Calculated properties

[r2SCAN] Hf₄CoAg (P4/mmm): B_0 = 125 GPa
[r2SCAN+rVV10] LaAuBi (C2/m): (ρλ)_max (worst transport axis) = 67.9 ×10⁻¹⁶ Ω m²
[r2SCAN+rVV10] Sr₂GaGeTe₅ (Cmc2₁): density of states at the Fermi level = 0.34 per eV per atom
[r2SCAN] Ca₂Pd₅Al₂Sn (P4/mbm): ⟨V_Bader⟩(Ca) = 13.2 Å³, ⟨V_Bader⟩(Pd) = 24.0 Å³, ⟨V_Bader⟩(Al) = 7.7 Å³, ⟨V_Bader⟩(Sn) = 20.8 Å³
[r2SCAN+rVV10] Ba₂Ag₃Se₂S₂ (I4/mmm): heat of formation = -1.1 eV/atom
[r2SCAN+rVV10] Cs3KPo2O6 (P-3m1): V_zz at the O nucleus = 11.7 ×10²¹ V/m², EFG asymmetry parameter η at the O site = 0.15, abs(C_Q) for O = 7.23 MHz, O NQR frequency ν_NQR (highest line) = 2.16 MHz
[r2SCAN+rVV10] C16H13ClINO (P-1): mean net atomic charge of C from Bader analysis = 0.10 e, mean net atomic charge of H from Bader analysis = 0.07 e, mean net atomic charge of O from Bader analysis = -1.24 e, mean net atomic charge of N from Bader analysis = -1.29 e, mean net atomic charge of I from Bader analysis = 0.16 e, mean net atomic charge of Cl from Bader analysis = -0.23 e
[r2SCAN] YCr₂SiC (Cmcm): normalized first moment of the occupied C 2p projected density of states about E_F = -3.25 eV
[r2SCAN+U] Fe₄O₅F₃ (P1): m*_h,b = 1.9 m₀, hole eff. mass (23° from [101̄]) = 22 m₀
[r2SCAN] TiTaAlC (P6̄m2): Ti 3d PDOS per atom integrated over occupied states = 2.8, normalized first moment of the occupied Ti 3d projected density of states about E_F = -2.56 eV, Ta 5d PDOS per atom integrated over occupied states = 3.9, normalized first moment of the occupied Ta 5d projected density of states about E_F = -3.26 eV, Al 3p PDOS per atom integrated over occupied states = 2.3, normalized first moment of the occupied Al 3p projected density of states about E_F = -3.05 eV
[r2SCAN] Zr₈N₅ (P4̄m2): stiffness matrix element C11 = 297 GPa, stiffness matrix element C12 = 189 GPa, stiffness matrix element C13 = 115 GPa, stiffness matrix element C33 = 308 GPa, stiffness matrix element C44 = 113 GPa, stiffness matrix element C66 = 63.3 GPa
[r2SCAN] Pr2Mn2O3Se2 (I4/mmm): ⟨V_Bader⟩(Pr) = 18.5 Å³, ⟨V_Bader⟩(Mn) = 11.0 Å³, ⟨V_Bader⟩(O) = 13.4 Å³, ⟨V_Bader⟩(Se) = 30.2 Å³